DFT results

HSE06 (partly with r2SCAN force constants) + T-matrix and Boltzmann transport predicts that N on O's site in rutile GeO2 (P42/mnm) (neutral, 1 unpaired electron, 1e20 defects/cm³) (remark: the same calculation in r2SCAN missed its lab check; leaves out scattering by the defect's spin or reorientation) has a mean phonon-defect scattering rate (1.5 THz) of 0.026 ns⁻¹, a mean phonon-defect scattering rate (2 THz) of 0.083 ns⁻¹, a mean phonon-defect scattering rate (3 THz) of 0.49 ns⁻¹, a mean phonon-defect scattering rate (4 THz) of 2.8 ns⁻¹, a mean phonon-defect scattering rate (6 THz) of 11 ns⁻¹ and a mean phonon-defect scattering rate (8 THz) of 6.4 ns⁻¹.

r2SCAN meta-GGA gives H_i in a melt-quenched a-InGaZnO4 model, dT/dt = -3 K/ps during the quench (OH species in charge state -1, O–Ga bond length 1.95 Å, O–In bond length 2.14 Å, nonbonded H···O 1.66 Å to the next O) (remark: a learned potential made the glass; this method's wavenumbers just missed their lab check) a harmonic O-H stretch wavenumber of 3294 cm-1, a O-H bond length of 0.983 Å and a Bader charge of H of 0.61 e.

B2GP-PLYP-D3(BJ)//ωB97X-D3(BJ) gives ion-pair dissociation of gaseous ICl into I⁺ and Cl⁻ by electron impact (remark: not checked against measurements) a thermochemical threshold energy at 0 K of 8.72 eV.

ωB97X-D3(BJ) predicts that gaseous TiHF2⁺ (singlet, cation of: difluorohydridotitanium) has a zero-point energy of 0.303 eV.

transition-state theory on optB88-vdW//r2SCAN+rVV10 predicts that the reaction Hf(NMe2)4 → Hf(NMe2)3* + NMe2* (Hf(NMe2)4 = tetrakis(dimethylamido)hafnium) at a full inhibitor layer of acetic acid (bound by AcOH → C2H3O2* + ½ H2; 7.4 per nm²) on pristine W(110) (supercell area 1.48 nm², p_gas = 10 Pa) (remark: not checked against measurements; from a constrained structure, not a true saddle; the final products' energy is unknown; the inhibitors move aside, over an unknown barrier; with estimated vibrations) has a log10 of the net rate per site in s⁻¹, ignoring competing reactions (150 °C) of -77.0, a log10 of the net rate per site in s⁻¹, ignoring competing reactions (250 °C) of -63.6 and a log10 of the net rate per site in s⁻¹, ignoring competing reactions (350 °C) of -54.5.

r2SCAN+rVV10 predicts that cobalt-doped Hf0.5Zr0.5O2 in the polar Pca2_1 phase, Co on 3.12% of cation sites with compensating V_O on 1.56% of O sites (0 GPa, Zr16Hf15CoO63 quasirandom supercell, single configuration) (remark: not checked against measurements) has a lattice constant a of 5.242 Å, a lattice constant b of 5.037 Å and a lattice constant c of 5.074 Å.

r2SCAN+rVV10 predicts that an F atom (bonded to Ge of the surface; F-surface Ge 1.76 Å) of reacted XeF2 (split into Xe (with no bond to the surface) and 2 × F (on Ge)) on p(2×2) asymmetric-dimer reconstruction of clean Ge(100) (surface coverage 0.78 nm⁻²) (remark: other products may be lower) has a height above the adsorbate-free surface's top heavy atom of 1.2 Å.

PBEsol ΔSCF on r2SCAN geometries predicts that interstitial As in diamond cubic Si (Fd-3m) (charge -1, atom: As with 6 Si at 2.26 to 2.91 Å, part of the defect) (remark: such values missed their lab check; one k-point can split like atoms by about 0.3 eV) has a core-level As 3d binding-energy shift (relative to As on Si's site at charge +1) of -2.36 eV.